DFT results

## TaCu3Te3S [R3m]
r2SCAN and r2SCAN+rVV10 results
high-frequency relative permittivity: 8.18
ε0 − ε∞: 0.28
real part of the refractive index: 2.86
optical anisotropy Δn: 0.137
below-gap reflectance: 0.232
optical polarizability: 32.8 Å³ per formula unit

## InAl2N3 [Cc]
DFT-r2SCAN results
largest ωLO among the polar modes: 834 cm⁻¹

## Al5C3N [P6_3mc]
r2SCAN+SOC results
remark: The undoped crystal's own electrons and holes change the coefficient by 10 μV/K or more up to 10¹⁸ per cm³ at 900 K, and the second set's often at heavier doping and lower temperature too. Those values hang on the gap, and on giving electrons and holes the same relaxation time. r2SCAN usually makes a gap too narrow. HSE06 gives these bands a gap of 1.62 eV
a-axis electrical conductivity per relaxation time σ/τ of the undoped material at 600 K: 0.00031 ×10¹⁸ per Ω m s
a-axis electrical conductivity per relaxation time σ/τ of the undoped material at 900 K: 0.022 ×10¹⁸ per Ω m s

## MoWSe4 [Cmm2]
r2SCAN and r2SCAN+rVV10 results
largest ωLO among the polar modes: 343 cm⁻¹

## Ga2NiS4 [P-3m1], at 300 K
r2SCAN+rVV10 results
median vg (heat carriers, highest-κ direction): 2.3 km s⁻¹
median lifetime of heat-carrying phonons along the direction of highest thermal conductivity: 23 ps

## Ta2CoBa3O9 [P-3m1]
r2SCAN+U results
formation energy relative to the convex hull: 0.0 meV atom⁻¹
ρ_calc: 7.87 g/cm3
formation energy E_f calculated with spin–orbit coupling (SOC): -3.149 eV/atom

## PdAuF6 [P-1]
r2SCAN+rVV10 results
atomic volume: 13.2 Å³/atom

## GdLiSe2 [R-3m]
DFT-r2SCAN results
r.m.s. amplitude of thermal vibration of Li along the c-axis at T = 298 K: 0.189 Å
u_rms of Li perpendicular to c at 298 K: 0.220 Å
r.m.s. amplitude of thermal vibration of Gd along the c-axis at T = 298 K: 0.111 Å
u_rms of Gd perpendicular to c at 298 K: 0.087 Å
r.m.s. amplitude of thermal vibration of Se along the c-axis at T = 298 K: 0.097 Å
u_rms of Se perpendicular to c at 298 K: 0.096 Å

## Cu2ZnSiSe4 [I-4]
DFT-r2SCAN results
square root of the per-axis mean-square displacement (MSD) of Cu at 0 K: 0.053 Å
square root of the per-axis mean-square displacement (MSD) of Zn at 0 K: 0.049 Å
square root of the per-axis mean-square displacement (MSD) of Si at 0 K: 0.048 Å
square root of the per-axis mean-square displacement (MSD) of Se at 0 K: 0.042 Å

## MnZr4P6O24 [R-3]
r2SCAN+U and HSE06 results
ν of the strongest IR band: 944 cm⁻¹
maximum IR mode intensity: 9006 km/mol
total integrated IR intensity: 41180 km/mol
largest ωLO among the polar modes: 1276 cm⁻¹

## Pr3Si2S8Br [C2/c]
DFT-r2SCAN results
average energy of the polar longitudinal-optic modes: 26 meV

## In4AsP3 [Amm2]
r2SCAN and r2SCAN+rVV10 results
largest linear electro-optic coefficient: 3.09 pm/V
maximum n³r: 101 pm/V
largest n³r divided by the dielectric constant along the field: 7.70 pm/V

## NbIrSn [F-43m], electrons
HSE06+SOC results
thermoelectric power at 900 K and a carrier density of 1e+18 cm⁻³: -589 μV/K
thermoelectric power at 900 K and a carrier density of 1e+19 cm⁻³: -397 μV/K
thermoelectric power at 900 K and a carrier density of 1e+20 cm⁻³: -211 μV/K
thermoelectric power at 900 K and a carrier density of 1e+21 cm⁻³: -91 μV/K

## Li2Cu3Se4O14 [C2/c], at 300 K
DFT-r2SCAN results
κL: 1.9 W/(m·K)
isotopically pure lattice thermal conductivity: 1.9 W/(m·K)
κph with boundary scattering for 100 nm grains: 1.5 W/(m·K)
lattice thermal diffusivity: 0.80 mm²/s
isochoric heat capacity per unit volume: 2.41 MJ/(m³ K)
heat-capacity-weighted relative anharmonic linewidth (% of phonon frequency): 2.4

## CdCu2GeTe3Se [Cm]
r2SCAN+rVV10 results
remark: without LO-TO splitting
maximum zone-center phonon frequency (no LO-TO splitting): 240 cm⁻¹

## FeSrF4 [I4/mcm]
r2SCAN+U results
phonon free energy at 50 K: 42 meV atom⁻¹
phonon free energy at 100 K: 39 meV atom⁻¹
phonon free energy at 200 K: 23 meV atom⁻¹
phonon free energy at 298 K: -1 meV atom⁻¹
phonon free energy at 600 K: -119 meV atom⁻¹
phonon free energy at 1000 K: -333 meV atom⁻¹